Computed values

formula & symmetry & case & functional & ⁷³Ge NQCC (eQV_zz/h) [MHz] & EFG asymmetry parameter η & site spin magnetisation (Voronoi-cell integration) [electrons] & integrated s spin density inside the atomic PAW sphere [electrons] & p-projected spin magnetization within the atom's PAW sphere [electrons] & d-orbital spin population in the atom's PAW sphere [electrons] \\
\hline
α-quartz GeO2 & P3121 & Al on Ge's site next to N on O's site, charge +1, spin 1/2, about C1 symmetry, nucleus: Ge with 4 O at 1.72 to 1.88 Å, 2.92 Å from the atom with the most spin & HSE06 & -58.4 & 0.62 & 0.002 & -0.002 & -0.003 & 0.002 \\